Computed values

Measurements on SrC2 (tetragonal, I4/mmm) find a density of 3.2 g/cm³. At the r2SCAN+rVV10 level, SrC2 in Pa-3 shows a calculated density of 3.21 g/cc, an energy relative to the most stable decomposition products of 68 meV/atom and an E_coh of 5.89 eV/atom.